the surface obtained by adsorbing 2.5 HF per nm² on bare a-HfO2 (simulation cell with a 1.20 nm² cross-section parallel to the surface) was studied in r2SCAN+rVV10 (remark: a rebuilt layer, which a real surface needn't reach; from a provisional projection; one patch of a glass that a learned potential made), where its mean ICOHP of the intact back bonds to Hf before the modification (surface O bonded to 1 H of the added atoms) equals -6.83 eV and its mean ICOHP of the intact back bonds to Hf after the modification (surface O bonded to 1 H of the added atoms) equals -3.63 eV.